DFT results

Within WC, the (10-10) surface of wurtzite GaP (P63mc) (10.1 Å film) (remark: doubtful: it includes the strain energy of another functional's geometry) is found to have a specific surface energy of 0.74 J/m^2. Experiment gives GaP (F-43m) a surface energy of 0.94 J/m² ((110) face, fracture energy, fracture experiments).
The (11-20) surface of Hg2SeTe (R3m) (9.0 Å film) was studied in PET-MAD-S 1.6 (machine-learned potential), where its specific surface energy equals 0.17 J/m^2.
the ilmenite-type GeMgO$_{3}$(11-20) surface (thickness t = 4.9 Å) was studied in rigid-ion Morse (force field), where its specific surface energy equals 1.82 J/m^2.
the CSi$_{4}$(11-20) surface (R3m, rhombohedral) (thickness t = 3.5 Å) was studied in DFT (LDA) (remark: doubtful: it includes the strain energy of another functional's geometry), where its specific surface energy equals 0.83 J/m^2.
Within DFT-PBE, the Al$_{3}$CuLa(100) surface (I4mm, tetragonal) (thickness t = 6.5 Å) is found to have a specific surface energy of 1.27 J/m^2.
Within DFT-PBEsol, the α-quartz O$_{2}$Si(0001) surface (P3$_{1}$21, trigonal) (thickness t = 9.1 Å) is found to have a specific surface energy of 2.40 J/m^2. Measurements on O2Si (quartz, P3121) find a mean surface energy of 0.78 J/m² (powder).
Within DFT-PBE, the Fe$_{3}$Mn(010) surface (Cmmm, orthorhombic) (thickness t = 4.0 Å) (remark: doubtful) is found to have a specific surface energy of 2.40 J/m^2.
Within DFT-PBEsol, the (101) surface of Th2Al (I4/mcm) (6.7 Å film) is found to have a specific surface energy of 1.40 J/m^2.
Within DFT-PBE, the (110) surface of Co2Al5 (C2/m) (10.4 Å film) (remark: doubtful: it includes the strain energy of another functional's geometry) is found to have a specific surface energy of 1.70 J/m^2.
Within r2SCAN+rVV10, the ordered CdS$_{0.5}$Se$_{0.5}$(11-20) surface (R3m, rhombohedral) (thickness t = 8.6 Å) (remark: doubtful: it includes the strain energy of another functional's geometry) is found to have a specific surface energy of 0.48 J/m^2.
the In$_{2}$Zn(101) surface (I4/mcm, tetragonal) (thickness t = 8.6 Å) was studied in DFT (LDA) (remark: doubtful: it includes the strain energy of another functional's geometry), where its specific surface energy equals 0.73 J/m^2.
The (100) surface of rutile SnO2 (P42/mnm) (11.9 Å film) was studied in LDA (VWN) (remark: doubtful: it includes the strain energy of another functional's geometry), where its specific surface energy equals 1.53 J/m^2.
Within PET-OMat-S (machine-learned potential), the Ni$_{2}$Sc$_{2}$Sn(100) surface (P4/mbm, tetragonal) (thickness t = 7.1 Å) is found to have a specific surface energy of 1.33 J/m^2.
the LiNaSe(110) surface (F-43m, cubic) (thickness t = 4.6 Å) was studied in DFT-PBEsol (remark: doubtful: it includes the strain energy of another functional's geometry), where its specific surface energy equals 0.29 J/m^2.
Within MACE-MPA-0 (machine-learned potential), the Cl$_{6}$CsKSn(110) surface (F-43m, cubic) (thickness t = 3.7 Å) is found to have a specific surface energy of 0.11 J/m^2.
Within LDA (VWN), the Au$_{3}$In(100) surface (Pmmn, orthorhombic) (thickness t = 9.4 Å) (remark: doubtful: it includes the strain energy of another functional's geometry) is found to have a specific surface energy of 1.04 J/m^2.
the Ge$_{2}$HfRu$_{2}$Sr(100) surface (Pmn2$_{1}$, orthorhombic) (thickness t = 8.8 Å) was studied in DFT-PBE, where its specific surface energy equals 1.12 J/m^2.
the NbPSe(100) surface (Immm, orthorhombic) (thickness t = 6.9 Å) was studied in DFT-PBE (remark: doubtful: it includes the strain energy of another functional's geometry), where its specific surface energy equals 1.16 J/m^2.
Within PBE+D3(BJ), the orthorhombic BaCl$_{2}$(010) surface (Pnma, orthorhombic) (thickness t = 9.3 Å) (remark: doubtful: it includes the strain energy of another functional's geometry) is found to have a specific surface energy of 0.39 J/m^2.
the CoNiPt$_{2}$(110) surface (Pmmm, orthorhombic) (thickness t = 8.7 Å) was studied in DFT-PBE, where its specific surface energy equals 1.67 J/m^2.
the ordered Mg$_{0.6}$Zn$_{0.4}$O(100) surface (C2/m, monoclinic) (thickness t = 8.6 Å) was studied in TPSS (remark: doubtful: it includes the strain energy of another functional's geometry), where its specific surface energy equals 2.72 J/m^2.
the ordered In$_{0.5}$Ga$_{0.5}$As$_{0.5}$Sb$_{0.5}$(11-20) surface (R3m, rhombohedral) (thickness t = 6.4 Å) was studied in DFT (LDA), where its specific surface energy equals 0.53 J/m^2.
Within DFT-PBEsol, the HfN$_{2}$Ta(11-20) surface (P-6m2, hexagonal) (thickness t = 6.0 Å) is found to have a specific surface energy of 2.68 J/m^2.
Within DFT-r2SCAN, the (10-10) surface of MnBi (P63/mmc) (11.0 Å film) (remark: doubtful: it includes the strain energy of another functional's geometry) is found to have a specific surface energy of 0.63 J/m^2.
The (001) surface of AlPO4 (P21) (13.5 Å film) was studied in WC (remark: doubtful: it includes the strain energy of another functional's geometry), where its specific surface energy equals 0.85 J/m^2.
Within DFT-PBEsol, the ordered PtGe$_{0.5}$Si$_{0.5}$(001) surface (P2$_{1}$, monoclinic) (thickness t = 10.9 Å) is found to have a specific surface energy of 0.93 J/m^2.
Within MACE-MPA-0 (machine-learned potential), the (010) surface of PbSnTe2 (C2/m) (11.5 Å film) is found to have a specific surface energy of 0.28 J/m^2.
Within PBE+D4, the Br$_{3}$CsSr(100) surface (Pnma, orthorhombic) (thickness t = 8.4 Å) (remark: doubtful: it includes the strain energy of another functional's geometry) is found to have a specific surface energy of 0.27 J/m^2.
Within CHGNet 0.3.0 (machine-learned potential), the fcc Co(001) surface (thickness t = 13.8 Å) is found to have a specific surface energy of 1.61 J/m^2. When Co (Fm-3m) is measured, the mean surface energy is 2.282 J/m² (high temperature, near melting point).
Within DFT-PBEsol, the CoNiO$_{2}$(11-20) surface (R-3m, rhombohedral) (thickness t = 7.0 Å) is found to have a specific surface energy of 1.47 J/m^2.
the Ge$_{2}$PbSn(11-20) surface (R3m, rhombohedral) (thickness t = 6.7 Å) was studied in DFT-PBE, where its specific surface energy equals 0.54 J/m^2.
the hexagonal Gd$_{2}$O$_{3}$(0001) surface (thickness t = 11.7 Å) was studied in DFT-PBEsol, where its specific surface energy equals 0.86 J/m^2.